When iodine on a lattice site in diamond (carbon) (defect charge +2, spin magnetic moment 1 μB) is calculated with DFT-HSE06 (remark: from a small supercell, whose images affect the defect strongly), the smallest eigenvalue of the on-site force-constant matrix of I is 43.6 eV/Å², the on-site force constant of I along the intermediate principal axis is 53.5 eV/Å² and the on-site spring constant k_max of iodine in the direction of greatest stiffness is 54.1 eV/Å².